- cubic K [Im$\bar{3}$m]: r2SCAN+D3(BJ)+SOC bulk modulus K 4 GPa; vs observed: bulk modulus 3.2 GPa (bcc, 298 K)
- CGeSi14 [P-42m]: MACE-MPA-0 (machine-learned potential) bulk modulus K 75 GPa
- monoclinic CoNi$_7$Si$_3$Ge [Pm]: PET-OMat-S (machine-learned potential) bulk modulus K 190 GPa
- TiV2NbO8 [Pm]: PET-OMat-S (machine-learned potential) (remark: doubtful: it relaxed to a cell whose proportions differ from the given one's by over 8%) bulk modulus K 99 GPa
- monoclinic Co$_2$OTe [P2$_1$/m]: SevenNet-0 (machine-learned potential) (remark: doubtful) bulk modulus K 148 GPa
- pyrite-type PtSb$_2$ [Pa$\bar{3}$]: r²SCAN bulk modulus K 119 GPa
- orthorhombic LaPdFeGe$_2$ [F222]: PET-OMat-S (machine-learned potential) bulk modulus K 84 GPa
- orthorhombic Lu$_2$In$_3$Al$_3$ [Pmm2]: PET-OMAD-S (machine-learned potential) bulk modulus K 69 GPa
- rhombohedral TaWCN [R3m]: PET-MAD-S 1.6 (machine-learned potential) bulk modulus K 286 GPa
- BAlNP [Pmc21]: MACE-MPA-0 (machine-learned potential) bulk modulus K 110 GPa
- Hf3Ti4N7 [C2/m]: PET-OMAD-S (machine-learned potential) bulk modulus K 260 GPa
- PdAl [Pm-3m], on the lattice of PdCu: r²SCAN bulk modulus K 234 GPa
- SrMg4Al [P-6m2]: SevenNet-l3i5 (machine-learned potential) bulk modulus K 31 GPa
- orthorhombic Sc$_4$YN$_5$ [Immm]: SevenNet-0 (machine-learned potential) bulk modulus K 196 GPa
- orthorhombic SbTaO$_4$ [Cmmm]: GGA-PBEsol bulk modulus K 162 GPa
- hexagonal SiGe [P6$_3$/mmc]: SevenNet-0 (machine-learned potential) (remark: doubtful: it relaxed to a cell whose proportions differ from the given one's by over 8%) bulk modulus K 89 GPa